Calculated properties

Within PBEsol, the (001) surface of EuS (Fm-3m) (11.4-Å-thick slab) is found to have a maximum local spin moment of 6.575 μ_B.

Within LDA+U, a sheet of VOCl (Pmmn) (thickness of 2 layers) is found to have a maximum local spin moment of 1.856 μ_B.